First-principles data

According to HSE06 hybrid DFT, P<sub>Sb</sub> in GaAl<sub>5</sub>As<sub>5</sub>Sb (P3m1, No. 156) (1-in-4 replacement) (remark: doubtful: it includes the strain energy of another functional's geometry) has an energy of substitution of -1.1 eV.